Computed values

Within PET-MAD corrected by r²SCAN, by classical dynamics, monoclinic CsNa2BaH5 (C2) (element: H, temperature: 600, vacancies: 2) is found to have a log10 H self-diffusivity (or upper limit) in MD simulations with a DFT-corrected force field at T = 600 K and 2% H-site vacancy concentration of -4.93 cm²/s, a log₁₀ σ_H (ionic, 600 K, 2% of H sites vacant, value or upper limit) of 0.27 log₁₀ of S/cm and an Arrhenius barrier E_act for H diffusion at a vacancy fraction of 2% on H sites, by MD with a DFT-corrected force field of 0.26 eV.

Within PET-MAD corrected by r²SCAN, by classical dynamics, cubic sodium hydride (Fm-3m) (element: H, temperature: 600, vacancies: 2) (remark: an upper limit) is found to have a log10 H self-diffusivity (or upper limit) in MD simulations with a DFT-corrected force field at T = 600 K and 2% H-site vacancy concentration of -6.89 cm²/s and a log₁₀ σ_H (ionic, 600 K, 2% of H sites vacant, value or upper limit) of -1.71 log₁₀ of S/cm.